DFT results

Compound & Symmetry & System & Method & Remark & Result \\
\hline
perovskite CaTiO3 with 5 Ti replaced by Sn in a supercell of 8 formula units & - & SQS, no configurational averaging, zero stress, space group: P1 & HSE06 on r2SCAN+rVV10 geometries & not checked against measurements & theoretical band gap E_g 4.8 eV \\
gas-phase reaction La(iPr)3 → LaH(iPr)2 + propene & - & - & transition-state theory on CCSD(T)//PBE0-D3(BJ) & not checked against measurements; the saddle lies below the separated products & log10 of the high-pressure-limit rate constant in s⁻¹ at 200 °C 6.2; log10 of the high-pressure-limit rate constant in s⁻¹ at 300 °C 7.5; log10 of the high-pressure-limit rate constant in s⁻¹ at 400 °C 8.4 \\
isolated bismuth adatom on an unsupported 2H-MoSe2 monolayer & - & - & rev-vdW-DF2 & not checked against measurements & neutral defect formation energy relative to bulk Bi 2.38 eV \\
reaction Co(CO)* → Co* + CO* on Si-terminated CoSi2(111) precovered with 2.7 Co per nm² & - & 1.12 nm² surface supercell & harmonic transition-state theory on RPBE//rev-vdW-DF2 & the program warned about an electronic state; only an estimate, as no saddle converged & base-10 logarithm of the per-site reverse rate constant in s⁻¹ at 300 °C and unit coverages 0.7 \\
Mo2N & No. 141 & oxygen atoms randomly occupying nitrogen lattice sites, N-site fraction 36%, overall site fraction 12.0/100 & LDA on PBEsol geometries & the perfect host distorts too; even the perfect host changes shape in PBEsol, so it may not keep this structure; a cell changed shape, which a film might not allow & Fermi-level DOS per atom 0.68 states/(eV atom) \\
the reaction Mo(CH3C(CH2)(CH3)N)((CH3)3CN)* → Mo((CH3)3CN)* + CH3C(CH2)(CH3)N* on Si-terminated tetragonal MoSi2(112) & - & - & harmonic transition-state theory on r2SCAN+rVV10//rev-vdW-DF2 & the same calculation in rev-vdW-DF2 missed its lab check on barriers; a much lower path may exist; no saddle, and the path may rise further & decadic logarithm of the forward rate coefficient in s⁻¹ at 200 °C 1.7; decadic logarithm of the forward rate coefficient in s⁻¹ at 300 °C 3.5; decadic logarithm of the forward rate coefficient in s⁻¹ at 400 °C 4.9 \\
RhO(CH2CHCH2)(a) → RhO(a) + CH2CHCH2(a) on the rhodium (211) surface & - & - & harmonic transition-state theory on r2SCAN+rVV10//rev-vdW-DF2 & the same calculation in rev-vdW-DF2 missed its lab check on barriers; the slab's lower magnetic state isn't used & decadic logarithm of the forward rate coefficient in s⁻¹ at 200 °C 10.3; decadic logarithm of the forward rate coefficient in s⁻¹ at 300 °C 10.7; decadic logarithm of the forward rate coefficient in s⁻¹ at 400 °C 11.1; base-10 logarithm of the per-site reverse rate constant in s⁻¹ at 300 °C and unit coverages 7.3 \\
InAs & No. 216 & antimony replacing indium at the intrinsic stacking fault on the (111) plane, net charge 0, measured from its energy on the bulk site & HSE06 on r2SCAN geometries (VASP) & not checked against measurements & segregation energy in a hexagonally stacked layer 0.4 Å from the fault centre towards the cation face -0.076 eV; site energy E_site in hexagonal (ABA) stacking at a distance of 3.1 Å from the central plane of the fault in the anion-face direction -0.021 eV \\
gaseous Lu(OH)3 & - & name: trihydroxolutetium & ωB97M-V without VV10//ωB97X-D3(BJ) & - & molecular dipole moment 0.00 D \\
Σ = 3 asymmetrical [1-10] tilt boundary (110)/(114) in b.c.c. tantalum & - & - & RPBE & not checked against measurements; may depend on the cell's size & work of separation, W_sep 3.77 J/m^2 \\
wurtzite-type Al0.75Sc0.25N containing Si at 6.25% of cation sites and charge-balancing cation vacancies at 2.08% of cation sites & - & (0001) film, in-plane biaxial strain -3%, a single quasi-random Al32Sc12Si3N48 configuration & DFT-LDA & not checked against measurements & static k value perpendicular to the c-axis at fixed strain 9.47; static dielectric tensor component ε_33 at fixed strain 11.79 \\
amorphous Si4O5N2 network & - & one Ar atom, saddle point at the diffusion bottleneck in one simulation cell, ring of 6 Si + 1 N + 5 O, center 1.97 Å from the nearest unperturbed host atom, closest contact d(Ar–O) = 2.54 Å & r2SCAN+rVV10 & a learned potential made the glass & Bader charge on Ar -0.02 e; maximum displacement magnitude among the glass matrix atoms 0.61 Å; host strain energy 0.85 eV \\
H at the (20-21)[1-210] symmetric tilt grain boundary in hcp Ru & - & one solute atom per 0.72 nm² & r2SCAN meta-GGA & not checked against measurements; the host has moments that may be an artifact & E_seg^FS (interstitial site in bulk Ru → most stable site on either fracture surface, negative = bound) -1.01 eV \\
Σ3 (112)[1-10] symmetric tilt grain boundary in bcc Mo & - & - & GGA-PBEsol & the same calculation in r2SCAN missed its lab check & grain boundary energy per unit area 0.575 J/m^2 \\
gaseous GeH2(NMe3) & - & name: dihydrido(trimethylamine)germanium & ωB97X-D3(BJ) & - & Ge partial atomic charge (Hirshfeld) -0.05 e; partial charge (Hirshfeld) per terminal H on the central Ge -0.13 e; Hirshfeld charge on the trimethylamine ligand 0.30 e \\
4H-SiC & - & Pt dopant on a Si site, Si(h) site, total magnetization 0 μ_B (q = +2) and 1 μ_B (q = +1) & DD-r2SCAN + one-dimensional multiphonon theory with HSE06 coupling & such values missed their lab check badly, and real capture can be far faster & direct MPE hole capture cross section at 300 K (initial charge +1) 6e-20 cm² \\
an O vacancy near the interface of amorphous HfO2 on amorphous In3GaZn2O8 & - & 0.1 Å into the amorphous HfO2 from interface 1, at a site bonded to 2 Hf + 1 Zn, Fermi level at the VBM of amorphous In3GaZn2O8, against O2 molecules & r2SCAN meta-GGA & one site in one model; not converged with the cell's size; a lower structure may be missing; not checked against measurements & defect formation energy in charge state +2 0.25 eV \\
gas-phase dissociative ionization e⁻ + Si(OH)(OtBu) → Si(OtBu) + OH⁺ + 2 e⁻ & - & - & B2GP-PLYP-D3(BJ)//ωB97X-D3(BJ) & not checked against measurements & thermochemical threshold at 0 K 18.19 eV \\
wurtzite-type Al0.67Sc0.33N doped with beryllium on 2.08% of the cation sites and oxygen on 2.08% of the anion sites & - & fully relaxed, single Al31Sc16BeN47O SQS, single domain & DFT-LDA & not checked against measurements & elastic constant C11 298 GPa; elastic constant C12 150 GPa; elastic constant C13 133 GPa; elastic constant C33 180 GPa; elastic constant C44 100 GPa \\
amorphous SiO2 with 4.1 OH/nm² & - & reaction [C4H9O3P]H* + Hf(MeCp)2Me(OMe) → [C4H9O3P]Hf(MeCp)2(OMe)* + CH4 (Hf(MeCp)2Me(OMe) = methoxo(methyl)bis(methylcyclopentadienyl)hafnium) at a full inhibitor layer of butylphosphonic acid (bound by BuPO3H2 + OH* → PC4H10O3* + H2O; 3.4 per nm²), at a gas pressure of 10 Pa, in a 1.45 nm² simulation cell & transition-state theory on HSE06-D3(BJ)//r2SCAN+rVV10 & not checked against measurements; a spectator ligand has slipped on or left its metal; from a constrained structure, not a true saddle; one patch of a glass that a learned potential made; the slab has a lower form; the top may be a constrained point on the way into the layer; with estimated vibrations & base-10 logarithm of the reverse rate coefficient in s⁻¹ at 250 °C -11.8 \\
gas-phase reaction Sb(OiPr)3 + NH3 → Sb(NH2)(OiPr)2 + iPrOH & - & - & PBE0-D3(BJ) & - & absolute value of the TS imaginary frequency 707 1/cm; breaking N-H bond length in the transition state 1.176 Å; breaking Sb-O bond length in the transition state 2.350 Å; R_TS(O-H) for bond formation 1.321 Å; R_TS(Sb-N) for bond formation 2.159 Å \\
bare GaAs(110) & - & etch step HBr(g) → Br (on 1 Ga) + H (on 1 As) (HBr splitting its H-Br bond, starting over Ga and As), 1.35 nm² cell & RPBE//r2SCAN+rVV10 & not checked against measurements & pre-reaction adsorption energy (negative = favorable) 0.08 eV; reaction energy ΔE_r (product relative to isolated reactants) -0.64 eV; energy of the same dissociation (from the separated reactants to its lowest product found, which may be bonded otherwise than in the equation) -0.83 eV \\
rearranged hydroxyl-terminated (OH) hexagonal La2O3(0001) slab after HCl adsorption at 0.8 molecules nm⁻² & - & removal of one surface atom as H2O(g), surface unit cell of 1.20 nm² & RPBE//r2SCAN+rVV10 & not checked against measurements; an upper bound & energy cost of removal at the easiest site found, with any ligands abstracted from the surface 0.95 eV \\
amorphous InGaZnO4 with 6.9 OH groups/nm² & - & surface Zn atom (bonded to 5 O; 1.3 Å below the adsorbate-free surface's top heavy atom) beside the adsorbed product of the step O-H* + O-GaMe2* → (O)2GaMe* + CH4 (earlier: GaMe3 binds at O-H and loses Me as CH4), surface coverage 0.86 nm⁻² & r2SCAN ΔSCF on r2SCAN+rVV10 geometries & its lab check passed, but had no case like this; one small patch, and a learned potential made the glass; the surface is metastable, as it has a lower form; the product may have lower forms & E_B(Zn 2p3/2) − E_B(substrate Zn 2p3/2) 0.21 eV; Zn 2p3/2 core-level shift excluding final-state screening, relative to the same line of the substrate -0.17 eV; final-state contribution to the Zn 2p3/2 core-level shift relative to the substrate peak 0.38 eV \\